DFT results

Formula	Space group	Functional	Remark	Result
NbO3Rb	R3m, No. 160	DD-r2SCANH with spin-orbit coupling	-	excess of the least direct gap over the band gap by DD-r2SCANH 0.80 eV
CuO3Tb	Pnma, No. 62	r2SCAN+U	4f moments left out	magnetic moment 0.00 μB/atom
ScReB4	Pbam	r2SCAN	-	magnetic moment 0.00 μB/atom
ordered Ge0.75Si0.25S2(112) surface	I-4, No. 82	r2SCAN+rVV10	may be polar	surface energy 0.65 J/m2